Task: estimate the r2SCAN result for a Ga atom (neighbours O at 1.81, 1.84, 1.87 and 1.90 Å; nearest metal Zn at 3.18 Å; 4.14 Å from the defect) at an O vacancy holding one H (charge 0; as H on metal; the missing O was bonded to 4 In; nearest metals In at 2.2 Å, In at 2.3 Å, In at 2.6 Å, In at 2.7 Å and Ga at 3.6 Å) in amorphous InGaZnO4 of low density (5.53 g/cm³) (remark: a learned potential made the glass; this form is never the stable one in HSE06).
Answer: s contribution to the local spin moment in the PAW sphere 0.004 electrons, atomic p spin population (PAW sphere) 0.004 electrons and net spin of d character in the atom's projector augmented-wave sphere 0.001 electrons